DFT results

Crystal & Space group & Method & Mean atomic volume [Å³/atom] \\
\hline
In₄Ga₂P₃As₃ & No. 8 & DFT-PBEsol & 24.8 \\